Simulation summary

Compound	System	Method	Remark	Intrinsic Ec from the steepest slope of the path (forward) [MV/cm]	Intrinsic coercive field from max. dE/dP along the path, backward switching [MV/cm]
strontium-doped HfO2 in the polar Pca2_1 phase, Sr on 3.12% of cation sites with compensating V_O on 1.56% of O sites	film orientation (111), biaxial strain +3%, one Hf31SrO63 SQS, switching path: uniform, via Pbcm, oxygen through the cation planes	DFT-PBEsol	the same calculation in r2SCAN+rVV10 missed its lab check; real films switch at far lower fields	19.4	17.6
wz-GaN:Ca,Zr with 12.5% Ca and 12.5% Zr as percentages of all cation sites	cell relaxed to zero stress, single Ga36Ca6Zr6N48 SQS, all units switched together via the layered hexagonal phase	DFT-r2SCAN	the same calculation in r2SCAN+rVV10 missed its lab check; real films switch at far lower fields	24.8	25.1
cation–anion codoped Pca2₁ ZrO2 (Gd on 3.12% of cation sites, F on 1.56% of anion sites)	fully relaxed, one Zr31GdO63F SQS, uniform switching through the tetragonal P4_2/nmc structure	DFT (LDA)	the same calculation in r2SCAN+rVV10 missed its lab check; real films switch at far lower fields	10.0	10.2
gadolinium-doped ZrO2 in the polar Pca2_1 phase, Gd on 6.25% of cation sites with compensating V_O on 1.56% of O sites	(111) thin film, in-plane biaxial strain -2%, one Zr30Gd2O63 quasirandom supercell, homogeneous ferroelectric switching along the polar/spacer layer-exchange path	r2SCAN+rVV10	this method missed its lab check; the polar phase is strongly distorted; real films switch at far lower fields	5.0	4.0
indium-doped ZrO2 in the polar Pca2_1 phase, In on 12.5% of cation sites with compensating V_O on 3.12% of O sites	zero external stress, single Zr28In4O62 SQS cell, concerted ferroelectric switching by O migration across the cation layers via Pbcm	r2SCAN+rVV10	this method missed its lab check; real films switch at far lower fields	13.8	13.6
lead-doped HfO2 in the polar Pca2_1 phase, Pb on 6.25% of cation sites with compensating V_O on 3.12% of O sites	stress-free boundary conditions, one quasirandom Hf30Pb2O62 simulation cell, whole-cell polarization switching that swaps polar and spacer layers	DFT (LDA)	the same calculation in r2SCAN+rVV10 missed its lab check; real films switch at far lower fields	13.0	4.4
Pca2₁ HfO2	(101) orientation, -1% biaxial strain, uniform P reversal, +P → tetragonal → -P	DFT (LDA)	the same calculation in r2SCAN+rVV10 missed its lab check; real films switch at far lower fields	19.2	19.3
polar orthorhombic (Pca21) Hf0.5Zr0.5O2 with Ge on 6.25% of the cation sites	(111) film at +2% biaxial strain, one quasi-random Hf15Zr15Ge2O64 cell, uniform polarization reversal through the tetragonal structure	DFT-r2SCAN	the same calculation in r2SCAN+rVV10 missed its lab check; the tetragonal structure is distorted; real films switch at far lower fields	12.1	5.5
HfO2 in the polar orthorhombic Pca2_1 structure with Si replacing 6.25% of the cations, the dopants filling adjacent (001) cation planes of the polar phase in turn	unclamped Hf30Si2O64 supercell, homogeneous polarization inversion that interconverts the polar and nonpolar layers	r2SCAN+rVV10	this method missed its lab check; another path to the same state is lower; real films switch at far lower fields	13.6	13.9
Al-substituted polar orthorhombic Hf0.5Zr0.5O2 with Al on 6.25% of cation sites, having compensating vacancies on 1.56% and uncompensated vacancies on 3.12% of its O sites	zero external stress, single Hf15Zr15Al2O61 SQS cell, concerted ferroelectric switching by O migration across the cation layers via Pbcm	DFT-r2SCAN	the same calculation in r2SCAN+rVV10 missed its lab check; real films switch at far lower fields	18.4	14.6
wurtzite AlN with 50% Ga on the cation sublattice	cell relaxed to zero stress, single Al24Ga24N48 SQS, all units switched together via the layered hexagonal phase	DFT-PBEsol	the same calculation in r2SCAN+rVV10 missed its lab check; real films switch at far lower fields	38.4	38.4
wurtzite AlN with 16.7% B on the cation sublattice	(0001) film, -2% biaxial strain, Al40B8N48 SQS cell, homogeneous polarization switching via the h-BN-like structure	DFT-PBEsol	the same calculation in r2SCAN+rVV10 missed its lab check; real films switch at far lower fields	43.8	43.6
wurtzite Al0.75Sc0.25N with Y on 8.33% of the cation sites	stress-free, one quasi-random Al32Sc12Y4N48 cell, uniform polarization reversal through the layered hexagonal structure	r2SCAN+rVV10	this method missed its lab check; real films switch at far lower fields	16.8	15.3
HfO2 (Pca2₁) doped with Ce at 6.25% of the cation sublattice	(111) thin film, in-plane biaxial strain +2%, one Hf30Ce2O64 quasirandom supercell, homogeneous ferroelectric switching along the polar/spacer layer-exchange path	DFT-PBEsol	the same calculation in r2SCAN+rVV10 missed its lab check; another path to the same state is lower; real films switch at far lower fields	14.3	14.2
polar orthorhombic (Pca21) ZrO2 with Ga on 12.5% of the cation sites and compensating vacancies on 3.12% of the O sites	stress-free, one quasi-random Zr28Ga4O62 cell, uniform polarization reversal with oxygen crossing the cation planes, through Pbcm	r2SCAN+rVV10	this method missed its lab check; the polar phase is strongly distorted; includes an atom's hop to another site; real films switch at far lower fields	16.0	12.9
polar orthorhombic (Pca21) Hf0.5Zr0.5O2 with Ce on 6.25% of the cation sites	(111) film at 0% biaxial strain, one quasi-random Hf15Zr15Ce2O64 cell, uniform polarization reversal through the tetragonal structure	DFT-PBEsol	the same calculation in r2SCAN+rVV10 missed its lab check; real films switch at far lower fields	11.5	11.5
magnesium-doped HfO2 in the polar Pca2_1 phase, Mg on 3.12% of cation sites with compensating V_O on 1.56% of O sites	(111) thin film, in-plane biaxial strain -2%, one Hf31MgO63 quasirandom supercell, homogeneous ferroelectric switching along the polar/spacer layer-exchange path	DFT (LDA)	the same calculation in r2SCAN+rVV10 missed its lab check; real films switch at far lower fields	14.0	9.3
polar orthorhombic (Pca21) ZrO2 with Y on 12.5% of the cation sites and Nb on 12.5% of the cation sites	stress-free, one quasi-random Zr24Y4Nb4O64 cell, uniform polarization reversal through the tetragonal structure	r2SCAN+rVV10	this method missed its lab check; real films switch at far lower fields	6.5	7.7
N-doped Pca2₁ HfO2 with N substituting on 3.12% of the anion sublattice and compensating O vacancies on 1.56% of O sites	zero stress, Hf32O61N2 supercell, homogeneous polarization switching via the tetragonal phase	DFT-r2SCAN	the same calculation in r2SCAN+rVV10 missed its lab check; real films switch at far lower fields	17.4	13.6
polar orthorhombic (Pca21) ZrO2 with Y on 6.25% of the cation sites and Ta on 6.25% of the cation sites	(001) film at -2% biaxial strain, one quasi-random Zr28Y2Ta2O64 cell, uniform polarization reversal through the tetragonal structure	r2SCAN+rVV10	this method missed its lab check; real films switch at far lower fields	11.2	10.0
scandium-doped Hf0.5Zr0.5O2 in the polar Pca2_1 phase, Sc on 6.25% of cation sites with compensating V_O on 1.56% of O sites	film orientation (001), biaxial strain 0%, one Hf15Zr15Sc2O63 SQS, switching path: uniform, via Pbcm, oxygen through the cation planes	DFT-PBEsol	the same calculation in r2SCAN+rVV10 missed its lab check; real films switch at far lower fields	17.3	16.9
wurtzite AlN doped with 33.3% Sc on the cation sites, with the dopants aligned in continuous columns along the c axis	unstressed, Al32Sc16N48 simulation cell, collective (uniform) polarization switching through a layered hexagonal intermediate structure	DFT-PBEsol	the same calculation in r2SCAN+rVV10 missed its lab check; real films switch at far lower fields	12.2	12.2
Hf0.5Zr0.5O2 (Pca2₁) doped with Ti at 6.25% of the cation sublattice	-3% biaxially strained (001) film, disorder represented by a single Hf15Zr15Ti2O64 SQS, concerted polarization flip along the tetragonal pathway	DFT-PBEsol	the same calculation in r2SCAN+rVV10 missed its lab check; real films switch at far lower fields	16.5	16.4
polar orthorhombic (Pca21) Hf0.5Zr0.5O2 with La on 12.5% of the cation sites and Ta on 12.5% of the cation sites	stress-free, one quasi-random Hf12Zr12La4Ta4O64 cell, uniform polarization reversal through the tetragonal structure	DFT (LDA)	the same calculation in r2SCAN+rVV10 missed its lab check; the polar phase is strongly distorted; real films switch at far lower fields	6.5	7.9
wurtzite-phase AlN	(0001) film, -3% biaxial strain, homogeneous polarization switching via the h-BN-like structure	r2SCAN+rVV10	this method missed its lab check; real films switch at far lower fields	53.7	53.9
AlN (wurtzite), B content 25% of all cation sites, B in alternate (0001) layers only	unstressed, Al36B12N48 simulation cell, collective (uniform) polarization switching through a layered hexagonal intermediate structure	DFT (LDA)	the same calculation in r2SCAN+rVV10 missed its lab check; real films switch at far lower fields	69.1	64.9
calcium-doped HfO2 in the polar Pca2_1 phase, Ca on 3.12% of cation sites with compensating V_O on 1.56% of O sites	film orientation (001), biaxial strain +2%, one Hf31CaO63 SQS, switching path: uniform, via Pbcm, oxygen through the cation planes	DFT-r2SCAN	the same calculation in r2SCAN+rVV10 missed its lab check; real films switch at far lower fields	18.5	18.5
polar orthorhombic (Pca21) ZrO2 with Sc on 6.25% of the cation sites and compensating vacancies on 1.56% of the O sites	(111) film at +1% biaxial strain, one quasi-random Zr30Sc2O63 cell, uniform polarization reversal through the tetragonal structure	DFT-PBEsol	the same calculation in r2SCAN+rVV10 missed its lab check; real films switch at far lower fields	7.6	7.3
polar orthorhombic (Pca21) Hf0.5Zr0.5O2 with Sn on 18.8% of the cation sites	stress-free, one quasi-random Hf13Zr13Sn6O64 cell, uniform polarization reversal with the polar and spacer layers swapping roles	DFT-r2SCAN	the same calculation in r2SCAN+rVV10 missed its lab check; real films switch at far lower fields	11.2	12.2
yttrium-doped ZrO2 in the polar Pca2_1 phase, Y on 6.25% of cation sites with compensating V_O on 1.56% of O sites	(111) thin film, in-plane biaxial strain -2%, one Zr30Y2O63 quasirandom supercell, homogeneous ferroelectric switching along the polar/spacer layer-exchange path	DFT (LDA)	the same calculation in r2SCAN+rVV10 missed its lab check; real films switch at far lower fields	10.8	8.2
yttrium-doped HfO2 in the polar Pca2_1 phase, Y on 6.25% of cation sites with compensating V_O on 1.56% of O sites	zero external stress, single Hf30Y2O63 SQS cell, concerted ferroelectric switching by O migration across the cation layers via Pbcm	DFT (LDA)	the same calculation in r2SCAN+rVV10 missed its lab check; real films switch at far lower fields	19.5	18.8
ZrO2 (Pca2₁) doped with Ti at 6.25% of the cation sublattice	(001) thin film, in-plane biaxial strain 0%, one Zr30Ti2O64 quasirandom supercell, homogeneous ferroelectric switching along the polar/spacer layer-exchange path	DFT-r2SCAN	the same calculation in r2SCAN+rVV10 missed its lab check; real films switch at far lower fields	8.1	8.1